According to HSE06+D3, a sheet of Sb2STe2 [R-3m] (1 layer) has an electron affinity of 4.12 eV.